Computed values

ZnEt2/Mo(110) adsorption system with no coadsorbates, coverage 0.89 per nm², reacted: split into ZnC2H5 (on Mo) and C2H5 (on Mo), 1 Zn-C bond opened | rev-vdW-DF2 (remark: the same calculation in r2SCAN+rVV10 missed its lab check; other products may be lower) | reactive adsorption energy from the gas (negative if exothermic): -2.57 eV